Computed values

compound  symmetry  system  method  remark  result  observed
15R-carborundum  R3m, no. 160  (0001) biaxial strain, ε = -1.2%  PBEsol  -  static dielectric constant κ 10.5  unstrained SiC (15R, R3m): static permittivity 9.7 (in the basal plane)
Al3P2As  P3m1, no. 156  -  r²SCAN+D3(BJ)  -  static dielectric constant κ 9.7  -
GaBi  F-43m  on the lattice of GaSb  LDA  -  polycrystalline longitudinal elastic wave velocity vl 3.514 km/s; transverse acoustic velocity vT in polycrystalline form 1.668 km/s; θD from elastic constants 184.4 K  -
spinel manganese gallium oxide  -  -  HSE06  -  calculated lowest direct bandgap 3.129 eV; largest local magnetic moment (spin contribution) 4.023 Bohr magnetons  ordered moment 3.6 μB (spinel, for Mn, Mn2+ on tetrahedral A sites, neutron diffraction)
TaIrTe4  -  sheet  r²SCAN  -  work function Φ 4.53 eV  -
MgZn3S4  P3m1, no. 156  under uniaxial strain of -3.6% in the [0001] direction  PET-MAD-S 1.6 (machine-learned potential)  -  energy relative to the unstrained structure 8.849 meV per atom; applied uniaxial stress (σ > 0 for tension) -3.763 GPa  -
ScB5N6  R32  -  LDA  doubtful: it includes the strain energy of another functional's geometry  E_form -1.45 eV per atom  -
NbSSe  P-3m1, no. 164  -  LDA (VWN)  -  electronic density of states near the Fermi level (within about 0.2 eV) 0.910 states/eV per atom  -